First-principles data

With PBEsol, we obtain for Pt2B (space group P63/mmc, hexagonal) a density of states within about 0.2 eV of the Fermi level of 0.573 states/eV per atom. With r2SCAN, we obtain for RuNi2Ga (space group P4/mmm, tetragonal) (using the FeNi2Ga cell parameters) a density of states within about 0.2 eV of the Fermi level of 0.841 states/eV per atom, a mean Fermi velocity of 2.999 10⁵ m/s and a spin polarisation near the Fermi level of -38.23 %. With PBEsol, we obtain for TiNiCu4Al2 (space group Pmmm, orthorhombic) a density of states within about 0.2 eV of the Fermi level of 0.600 states/eV per atom. Calculations on Co3Ni (space group Pm-3m) (at 8 GPa) with optB86b-vdW+SOC yield a density of states within about 0.2 eV of the Fermi level of 1.061 states/eV per atom, a largest spin moment on one atom of 1.591 μB and a largest orbital moment on one atom, in size of 0.066 μB. With HISS, we obtain for GaAl3N3Sb (space group Cm) a density of states within about 0.2 eV of the Fermi level of 0.160 states/eV per atom. Calculations on W2Ga3 (space group P-1, triclinic) with r2SCAN-L yield a density of states within about 0.2 eV of the Fermi level of 0.489 states/eV per atom. With TPSS, we obtain for CrIr3 (space group Pm-3m, cubic) a density of states within about 0.2 eV of the Fermi level of 0.707 states/eV per atom, a mean Fermi velocity of 5.782 10⁵ m/s, a spin polarisation near the Fermi level of 42.21 % and a largest spin moment on one atom of 1.826 μB. Calculations on ZrMoS2Te2 (space group P-6m2, hexagonal) with SOGGA yield a density of states within about 0.2 eV of the Fermi level of 0.601 states/eV per atom.